Calculated properties

O_i in amorphous InGaZnO₄ with a low mass density of 4.75 g/cm³, at a site where it rests at charge 0 as a peroxide ion, with O bonded to Ga at 1.90 Å, In at 2.28 Å, and O bonded to Zn at 2.15 Å, In at 2.25 Å, In at 2.26 Å
functional: HSE06 (relaxed in HSE06)
remark: a learned potential made the glass; not checked against measurements, and a related check on crystals missed; the RPA puts such levels lower in energy; one site in one model; includes a lasting rearrangement of the glass
(0/2-) transition level below the conduction band: 1.15 eV

C-covered IrAl(110) (CsCl structure type), 7.9 C atoms nm⁻², random deposition followed by annealing, mean of 2 samples, 101 Å² surface cell
functional: PBEsol with spin–orbit coupling + Boltzmann transport
remark: the same calculation in r2SCAN missed its lab check on pure metals; a wider cell would probably scatter more
diffuse scattering fraction 1 - p (0 for specular scattering): 0.444
surface-scattering contribution to the resistivity–thickness product per surface, thick-film limit, averaged over current directions: 19.28 μΩ cm nm
thickness-normalized surface resistivity contribution, Δρ·t per surface, thick film, [001] current direction: 15.65 μΩ cm nm
thickness-normalized surface resistivity contribution, Δρ·t per surface, thick film, [11̄0] current direction: 22.80 μΩ cm nm

gas-phase reaction MoOCl4 + Si(OCH3)(OSiH3)3 → MoO(CH3O)Cl3 + SiCl(OSiH3)3, second reactant: a molecular model of a methoxy group; surface modeled: silica
functional: transition-state theory with Eckart tunneling on PBE0-D3(BJ)//ωB97X-D3(BJ)
remark: not checked against measurements
decadic logarithm of the reaction rate constant in cm³ per molecule per second at 100 °C in the high-pressure limit: -24.7
decadic logarithm of the reaction rate constant in cm³ per molecule per second at 200 °C in the high-pressure limit: -23.1
decadic logarithm of the reaction rate constant in cm³ per molecule per second at 300 °C in the high-pressure limit: -22.1
decadic logarithm of the reaction rate constant in cm³ per molecule per second at 400 °C in the high-pressure limit: -21.3

fluorinated bixbyite In₂O₃(111) slab with 3.4 F_bridge per nm² plus 0.6 adsorbed HF per nm², 1.78 nm² cell
functional: rev-vdW-DF2//r²SCAN+rVV10
change in the vacuum level from the unmodified surface, with potentials aligned deep in the slab: -0.15 eV

the gas-phase dissociation AlMe2Br → AlMe2 + Br
functional: PBE0-D3(BJ)//ωB97X-D3(BJ)
remark: not checked against measurements
BDE at 0 K: 4.48 eV

vanadium on W's site in free-standing monolayer WSSe (Janus 2H)
functional: HSE06
remark: such sites, shapes and spins missed their lab check
spin magnetic moment per supercell, charge state -1: 0.0 μB
minimum V–S distance for defect charge -1: 2.35 angstrom
atomic charge of V by Bader partitioning, total charge -1: 1.38 e

amorphous SiO₂ with a surface Si-CH₃ density of 4.1 nm⁻², F atom (bonded to Si of the surface) of reacted atomic F (bonded to the surface, from which CH3 came loose), coverage 0.69 per nm²
functional: r²SCAN+rVV10
remark: one small patch, and a learned potential made the glass; other products may be lower
F–Si bond length to the surface: 1.58 angstrom
z coordinate relative to the highest non-hydrogen atom of the slab without adsorbate: -0.5 angstrom

decomposition of adsorbed Rh(CO)₂ to adsorbed Rh(CO) and adsorbed CO on Al/Rh-terminated RhAl(110)
functional: optB88-vdW//rev-vdW-DF2
remark: the same calculation in rev-vdW-DF2 missed its lab check
Ea from the adsorbed reactant: 0.63 eV

the 180° domain wall on (100) in polar orthorhombic (Pca21) Hf0.5Zr0.5O2, with the tetragonal pattern kept and the polar layers in register, cations ordered in planes that alternate along c, at +2% biaxial strain across the polar axis
functional: HSE06 on r²SCAN+rVV10 geometries
remark: not checked against measurements
calculated Eg (of a single domain, on the supercell's k-mesh): 5.59 eV
calculated Eg (with the walls, on the supercell's k-mesh): 5.37 eV
VBM shift relative to a single domain: 0.15 eV
ΔE_CBM (vs. single domain): -0.07 eV

amorphous HfF4, ligand transfer F* + Hhfac → hfac* + HF, which hands hfac to a top Hf atom (originally bonded to 6 F), 1.39 nm² cell
functional: RPBE//r²SCAN+rVV10
remark: r2SCAN+rVV10 missed its lab check on barriers; a lower path may exist; one site of one small amorphous model; the saddle may be that of another motion
barrier height measured from the adsorbed state: 1.32 eV
ETS − E_separated reactants: 1.46 eV
barrier for the reverse step, starting from the adsorbed products: 0.01 eV

amorphous phase of In-Ga-Zn-O with 1:3:6 cation stoichiometry, O atom (bonded to 1 Ga and 3 Zn; 3.92 Å from the defect) at interstitial H (charge -1; as H on metal; nearest metals Zn at 1.7 Å, Zn at 1.7 Å, Zn at 2.9 Å, Ga at 3.0 Å and Zn at 3.3 Å)
functional: r²SCAN
remark: not checked against measurements; a learned potential made the glass; usually not the lowest form at this charge; includes a lasting rearrangement of the glass; without the cell's charged background, about 0.2 eV higher per unit of positive charge; with the core hole its sign may differ
O 1s binding energy shift in the initial-state approximation, relative to the O mean in the pristine film: -0.05 eV
O 1s binding energy shift in the initial-state approximation, relative to the same atom without the defect: -0.14 eV

Ag transport along the Σ9 (221) symmetric [11̄0]-tilt grain boundary in face-centered cubic Au
functional: r²SCAN
remark: this method missed its lab check; may depend on the cell's width
silver interstitial or interstitialcy migration barrier in the [11̄0] direction: 0.45 eV

loss of one I atom from adsorbed TiNI₃ to the N/Ti-terminated TiN(100) surface, leaving TiNI₂* and I*
functional: r²SCAN+rVV10//rev-vdW-DF2
remark: the same calculation in rev-vdW-DF2 missed its lab check
Ea from the adsorbed reactant: 0.34 eV

amorphous phase of In-Ga-Zn-O with 2:1:1 cation stoichiometry, O atom (bonded to 2 In and 1 Zn; to 3 In and 1 Ga without the defect; 1.69 Å from the defect) at an O vacancy holding two H (charge +2; as one H on metal and a hydroxyl; the missing O was bonded to 1 In, 1 Ga and 1 Zn; nearest metals Ga at 1.8 Å, Zn at 2.1 Å, In at 2.1 Å, Ga at 3.0 Å and Zn at 3.6 Å)
functional: LAK on r²SCAN geometries
remark: such values missed their lab check; a learned potential made the glass; includes a lasting rearrangement of the glass
oxygen-17 quadrupolar coupling C_Q: 1.80 MHz

clean silicon (100) surface with p(2×2) dimer buckling, band of the rock of CH3 bonded to C (mixed with the C-C stretch of CH3 bonded to C; N-C stretch of CH3 bonded to N; the 3rd highest in wavenumber of 4 such; 2 modes per cell) at the reacting site after the step Hf(NEtMe)4 → Hf(NEtMe)3* + NEtMe*, 1.2 nm² cell
functional: r²SCAN+rVV10
remark: not checked against measurements; this method's intensities are noisy on Si and Ge, and weak ones by twofold or more; the product may have lower forms
IR band intensity per simulation cell (electric field along the surface normal): 17 km/mol

a free-standing (110) film of 8 cation layers cut from monoclinic (P21/c) HfO2, with 1 × (O replaced by NH) on each face per 38 Å² cell
functional: r²SCAN+rVV10
remark: not checked against measurements
mean cation–anion bond length in cation layer 1 (numbered from the surface, average of the two faces): 2.074 angstrom
mean cation–anion bond length in cation layer 2 (numbered from the surface, average of the two faces): 2.127 angstrom
mean cation–anion bond length in cation layer 3 (numbered from the surface, average of the two faces): 2.119 angstrom
mean cation–anion bond length in cation layer 4 (numbered from the surface, average of the two faces): 2.123 angstrom